r²SCAN+rVV10 run on (100)-oriented MgO with a clean surface, ligand transfer O* + CF4 → O-CF3* + F*, which hands F to a top Mg atom (originally bonded to 5 O), periodic surface cell, 1.41 nm² in area finished: d_F-Mg (new bond, product) = 1.82 angstrom, d_C-O (new bond, product) = 1.32 angstrom